Computed values

According to HSE06, MnTeS₂ [R3̄m] ((0001) in-plane biaxial strain of +2%) has a DOS within ~0.2 eV of E_F of 0.426 states/eV per atom, a spin polarisation near the Fermi level of 49.51 % and a largest local spin magnetic moment μ_spin of 3.874 Bohr magnetons.
At the LDA level, Ir3Te2 [R32] shows a DOS within ~0.2 eV of E_F of 0.826 states/eV per atom.
According to BLYP, Sr₄Au₃Sb [I4/mmm] ((001) in-plane biaxial strain of +2%, no out-of-plane cell relaxation) has a DOS within ~0.2 eV of E_F of 0.591 states/eV per atom.
At the vdW-DF2 level, TiWGe [P4/nmm] shows a DOS within ~0.2 eV of E_F of 0.754 states/eV per atom.
According to rev-vdW-DF2, Ga₂S₂Se [R3̄m] has a DOS within ~0.2 eV of E_F of 0.200 states/eV per atom.
At the TPSS level, MgCu₂WN₄ [I4̄2m] shows a DOS within ~0.2 eV of E_F of 0.649 states/eV per atom.
According to mBEEF, MoPd₃Si₅ [P3m1] has a DOS within ~0.2 eV of E_F of 0.412 states/eV per atom.
According to PBEsol, Ag₆HgGa [P4/mmm] has a DOS within ~0.2 eV of E_F of 0.318 states/eV per atom.